## amorphous SiO$_{2}$ with a methylated surface, used as a model of SiOCH, having 2.8 Si-CH$_{3}$ and 1.4 OH per square nanometer, reaction O-H* + MoOCl4 → O-MoOCl3* + HCl, 1.45 nm² cell, gas at 10 Pa
transition-state theory on optB88-vdW//r²SCAN+rVV10 results
remark: r2SCAN+rVV10 missed its lab check on sticking probabilities; one patch of a glass that a learned potential made; the slab may have a lower form
log10 of the net rate per site in s⁻¹ at 150 °C, for this reaction in the absence of competing ones: 1.9
log10 of the net rate per site in s⁻¹ at 250 °C, for this reaction in the absence of competing ones: 1.3
log10 of the net rate per site in s⁻¹ at 350 °C, for this reaction in the absence of competing ones: 1.0
log10 of the net rate per site in s⁻¹ at 450 °C, for this reaction in the absence of competing ones: 0.8

## adsorbed Al(CH$_{3}$)$_{3}$ on Rh(111)
rev-vdW-DF2 results
minimum bond length from adsorbed-species aluminum to surface rhodium: 2.45 Å
minimum bond length from adsorbed-species carbon to surface rhodium: 2.16 Å
length of the longest Al-C bond within the adsorbed species: 2.36 Å

## adsorbed COH on Ru(0001)
r²SCAN+rVV10//rev-vdW-DF2 results
remark: the same calculation in rev-vdW-DF2 missed its lab check
formation energy (gas-phase references: CH$_{4}$, H$_{2}$O, H$_{2}$): 0.95 eV

## non-crystalline Ga$_{2}$O$_{3}$, O atom (neighbours Ga at 1.79 Å (which has 4 O), Ga at 1.79 Å (4 O)), defect-free, quenched sample 2, 1 eV broadening, energy scale calibrated to ZnO's measured peak
LAK with a full core hole on r²SCAN geometries results
remark: not checked against measurements; a learned potential made the glass
peak absorption cross section at the oxygen K edge (1st peak out of 3): 1.19 Mb
O K-edge XAS peak cross-section (peak 2 of 3): 0.59 Mb
σ$_{peak}$ (O K-edge XAS, peak 3 of 3): 0.45 Mb

## gaseous AgO⁻, triplet, anion of: silver monoxide
ωB97X-D3(BJ) results
Ag partial atomic charge (Hirshfeld): -0.46 e
O partial atomic charge (Hirshfeld): -0.55 e
Hirshfeld spin density on Ag: 0.94
Hirshfeld spin density on O: 1.06

## CH$_{3}$F adsorbed at the Al-terminated γ-TiAl(110) surface
detailed balance with unit sticking on rev-vdW-DF2 results
remark: this method missed its lab check on binding energies
desorption rate constant at 200 °C, log10(k/s⁻¹): 12.2
desorption rate constant at 300 °C, log10(k/s⁻¹): 12.5
desorption rate constant at 400 °C, log10(k/s⁻¹): 12.7

## hydroxylated monoclinic ZrO$_{2}$ ($\bar{1}$11) surface with a bridging OH density of 4.5 nm⁻², reaction OH* + BuPO3H2 → O2P(OH)Bu* + H2O (BuPO3H2 = butylphosphonic acid), 1.33 nm² cell, gas at 10 Pa
transition-state theory on optB88-vdW//r²SCAN+rVV10 results
remark: r2SCAN+rVV10 missed its lab check on sticking probabilities; an upper limit; includes a rearrangement of the surface; no saddle was found; with estimated vibrations
log10 of the net rate per site in s⁻¹ at 150 °C, for this reaction in the absence of competing ones: 4.3
log10 of the net rate per site in s⁻¹ at 250 °C, for this reaction in the absence of competing ones: 4.3
log10 of the net rate per site in s⁻¹ at 350 °C, for this reaction in the absence of competing ones: 4.3
log10 of the net rate per site in s⁻¹ at 450 °C, for this reaction in the absence of competing ones: 4.2

## hydroxylated MgO(111) with a bridging OH surface density of 13.1 per nm², reaction OH* + EtSH → SEt* + H2O (surface group's replacement), 0.91 nm² cell
r²SCAN+rVV10 results
change in the pre-reaction adsorption energy on including ZPE: 0.01 eV